Simulation summary

L21 MnCo2Ge, uniaxially strained by +1.6% along [111], zero transverse strain / PBEsol+DMFT / maximum dynamically screened moment of a d shell in the paramagnetic state: 3.434 Bohr magnetons / largest instantaneous d-shell moment m_inst: 3.609 Bohr magnetons